DFT results

At the PET-OMat-S (machine-learned potential) level, NbV5Sn2 in P-4m2 shows a bulk modulus of 142 GPa. According to DFT-PBEsol, Cs2N3Br in P4/mbm has a bulk modulus of 16 GPa. At the DFT-PBEsol level, Cu₂HgS₃SeSi in Cm, monoclinic shows a bulk modulus of 80 GPa. According to DFT-PBEsol, BaGe₂O₃ in Imma, orthorhombic has a bulk modulus of 44 GPa. According to DFT-PBEsol, BiInTi₆ in Pm3̄, cubic has a bulk modulus of 118 GPa. At the DFT-PBEsol level, HfRuIrAl in F-43m shows a bulk modulus of 234 GPa. According to PET-MAD-S 1.6 (machine-learned potential), BiIMgS₂ in C2/m, monoclinic has a bulk modulus of 35 GPa. At the HSE06+D3(BJ) level, InSiTe₃ in R3̄, rhombohedral shows a bulk modulus of 35 GPa. At the DFT-PBEsol level, AgBaBiSe₃ in P2₁/m, monoclinic shows a bulk modulus of 40 GPa. At the SevenNet-0 (machine-learned potential) level, ordered K₂Si₀.₅Ge₀.₅Sb₂ in I222, orthorhombic shows a bulk modulus of 12 GPa. At the MACE-MPA-0 (machine-learned potential) level, Ta2W2Cu in I4/mmm shows a bulk modulus of 231 GPa. At the DFT-PBEsol level, BiPSiZn in I2₁2₁2₁, orthorhombic shows a bulk modulus of 62 GPa. At the DFT-PBEsol level, Cu₂Mg₃Rh in P4/mmm, tetragonal shows a bulk modulus of 89 GPa. According to PET-OMat-S (machine-learned potential), InPbSb₂ in R3̄m, rhombohedral has a bulk modulus of 52 GPa. According to PET-OMat-S (machine-learned potential), ordered LaZn₁.₅Cd₀.₅ in P6̄m2, hexagonal has a bulk modulus of 48 GPa. According to PET-OMAD-S (machine-learned potential), ordered KMg₀.₅Cd₀.₅Sb in P4̄m2, tetragonal has a bulk modulus of 23 GPa. According to DFT (r2SCAN), hcp Ru in P6₃/mmc, hexagonal has a bulk modulus of 341 GPa. Experimentally, it has a bulk modulus of 320.8 GPa (300 K). According to DFT (LDA), VCr in Pm-3m has a bulk modulus of 256 GPa. At the DFT-PBEsol level, Cd₃PbSSe₂Te in Cm, monoclinic shows a bulk modulus of 29 GPa. According to DFT-PBEsol, Au₃Sn in Pmmn, orthorhombic has a bulk modulus of 125 GPa. According to PET-OMat-S (machine-learned potential), Al₃Pt₄Ti in P4/mmm, tetragonal has a bulk modulus of 181 GPa. According to DFT-PBEsol, MgTiCu4In2 in P4/mmm has a bulk modulus of 112 GPa. At the PET-OMAD-S (machine-learned potential) level, ordered HgSn₀.₂₅Ge₀.₇₅S in P3m1, trigonal (remark: doubtful: it relaxed to a cell whose proportions differ from the given one's by over 8%) shows a bulk modulus of 29 GPa. At the PET-OMAD-S (machine-learned potential) level, ordered Mo₀.₅W₀.₅Pt₅ in C2/m, monoclinic shows a bulk modulus of 266 GPa.